{"formula": "Cu2InAlO4", "sg": "P-3m1", "case": "on the lattice of Cu2GaAlO4", "xc": "SevenNet-l3i5+D3(BJ) (machine-learned potential)", "remark": "without LO-TO splitting", "highest zone-center phonon [cm-1]": 874}
{"formula": "CsO", "sg": "Immm", "case": "+1% uniaxial strain along [001]", "xc": "GGA-PBE", "theoretical smallest direct gap [eV]": 1.706}
{"formula": "BiGeSb3Se7", "sg": "P3m1", "xc": "LDA (VWN)", "remark": "doubtful: the gap is so narrow that the bands may be crossed or inverted", "theoretical smallest direct gap [eV]": 0.085}
{"formula": "SiTa2", "sg": "I4/mcm", "xc": "LAK", "theoretical band gap [eV]": 0.00, "lab value": "band gap = 0 eV (metallic, no gap)"}